Crystal; Symmetry; System; Theory; Remark; Surface energy per unit area [J/m^2]
(010)-oriented RuCuO4 surface; P21/c; 8.7 Å thick layer; HSE06 hybrid DFT; doubtful: it includes the strain energy of another functional's geometry; 0.44
InAl2P2As; P63mc; (10-10) surface, 6.9 Å film; HSE06 hybrid DFT; -; 0.62
(010)-oriented LaCo2Zn5 surface; Immm; 10.8 Å thick layer; HSE12s; doubtful: it includes the strain energy of another functional's geometry; 1.15
(001)-oriented Ti2NbCN2 surface; I4/mmm; 12.8 Å thick layer; PET-MAD-S 1.6 (machine-learned potential); -; 1.38
(001)-oriented La3In2Ga2 surface; C2/m; 7.8 Å thick layer; GGA-PBEsol; -; 0.92
(001)-oriented Pt2Pd2Sn surface; C2/m; 13.3 Å thick layer; r2SCAN+SOC; doubtful: it includes the strain energy of another functional's geometry; 1.89
(100)-oriented Zr2BN surface; Cmcm; 8.3 Å thick layer; vdW-DF; doubtful: it includes the strain energy of another functional's geometry; 2.62
TiTa2Nb2; C2/m; (110) surface, 13.0 Å film; HSE06 hybrid DFT; doubtful: it includes the strain energy of another functional's geometry; 2.57
(11-20)-oriented ReB2-type ruthenium diboride surface; -; 8.7 Å thick layer; r2SCAN meta-GGA; -; 2.69
(11-20)-oriented CoPtNi3 surface; R3m; 7.7 Å thick layer; GGA-PBEsol; -; 2.38
(11-20)-oriented PdNiF6 surface; R-3; 9.8 Å thick layer; PBEsol+U; doubtful: it includes the strain energy of another functional's geometry; 0.87
(100)-oriented Zr8Au surface; I4/mmm; 9.6 Å thick layer; r2SCAN+SOC; doubtful: it includes the strain energy of another functional's geometry; 1.80
(001)-oriented MnFeB3 surface; Cmcm; 7.4 Å thick layer; r2SCAN+rVV10; doubtful: it includes the strain energy of another functional's geometry; 2.93
(100)-oriented CaCo2P2 surface; P4/nmm; 11.5 Å thick layer; SevenNet-l3i5 (machine-learned potential); -; 1.10
(11-20)-oriented MgAu2AgAl2 surface; P-3m1; 9.0 Å thick layer; N12; -; 1.06
(110)-oriented Sr4RhAg2 surface; C2/m; 8.8 Å thick layer; MACE-MPA-0 (machine-learned potential); -; 0.48
(110)-oriented Fe4Pt surface; I4/m; 4.6 Å thick layer; r2SCAN+rVV10; doubtful: it includes the strain energy of another functional's geometry; 2.96
Ca2CdSb2; Pnma; (010) surface, 9.2 Å film; SG4; doubtful: it includes the strain energy of another functional's geometry; 0.84
(100)-oriented TaMo2Si6 surface; C2/m; 5.9 Å thick layer; r2SCAN meta-GGA; -; 2.34
AgGe2As3; Cc; (010) surface, 18.3 Å film; HSE06 hybrid DFT; -; 0.55
(100)-oriented Tl2ZnF4 surface; I4/mmm; 10.3 Å thick layer; r2SCAN meta-GGA; -; 0.36
RhAg2Zn5; I4/mmm; (100) surface, 7.8 Å film; r2SCAN meta-GGA; -; 1.22
(11-20)-oriented scandium monoselenide surface; P63/mmc; 7.5 Å thick layer; PET-MAD-S 1.6 (machine-learned potential); -; 0.98
hexagonal perovskite RbCoCl3; P63/mmc; (11-20) surface, 10.4 Å film; HSE06 hybrid DFT; doubtful: the reference from which the result counts may be unsound; 0.11